| Compound | Space group | Method | Formation enthalpy [eV atom⁻¹] |
|---|---|---|---|
| TiNb3O6 | R-3 | DFT (r2SCAN) | -2.79 |